{"formula": "Ba8Ag2In", "sg": "C2/m, monoclinic", "xc": "DFT-r2SCAN", "mean Ba Bader volume [Å³]": 42.0, "mean Ag Bader volume [Å³]": 52.3, "mean In Bader volume [Å³]": 72.4}
{"formula": "Ca2GaN", "sg": "P21/m", "xc": "DFT-r2SCAN", "mean Ca Bader volume [Å³]": 14.8, "mean Ga Bader volume [Å³]": 37.0, "mean N Bader volume [Å³]": 21.5}